Simulation summary

Q: What does PBEsol+D3(BJ) give for K3SeF [Pm-3m]?
A: The bulk elastic modulus is 29 GPa.

Task: estimate the HSE06 result for the barium palladium sulfide Ba2PdS [R-3m] (at the lattice parameters of Ba2PdSe).
Answer: bulk elastic modulus 27 GPa

Q: What does PBEsol give for CoNi3 [I4/mmm]?
A: The bulk elastic modulus is 232 GPa.

Task: estimate the MACE-MPA-0 (machine-learned potential) result for Ni5Al4Ge [P4/mmm].
Answer: bulk elastic modulus 161 GPa

Task: estimate the SevenNet-0 (machine-learned potential) result for the cadmium chromium nickel oxide Cd5CrNi2O8 [P4/mmm].
Answer: bulk elastic modulus 145 GPa

Q: What does r2SCAN give for the cobalt gallium germanide Co4Ga3Ge [R-3m]?
A: The bulk elastic modulus is 189 GPa.

Task: estimate the PET-OMat-S (machine-learned potential) result for RbMnBiCl6 [P312].
Answer: bulk elastic modulus 14 GPa

Q: What does SevenNet-0 (machine-learned potential) give for MgSc3O [Cmcm] (remark: doubtful: it relaxed to a cell whose proportions differ from the given one's by over 8%)?
A: The bulk elastic modulus is 92 GPa.

Task: estimate the PBEsol result for the W-Ni compound WNi8 [I4/mmm].
Answer: bulk elastic modulus 249 GPa

Task: estimate the r2SCAN result for Cs2MgI4 [P21/m].
Answer: bulk elastic modulus 7 GPa

Task: estimate the PET-MAD-S 1.6 (machine-learned potential) result for CaPdSnGe [R3m].
Answer: bulk elastic modulus 61 GPa

Q: What does PBEsol give for the sodium lanthanum zirconium oxide NaLaZr2O6 [R3] (at the lattice parameters of NaLaTi2O6)?
A: The bulk elastic modulus is 254 GPa.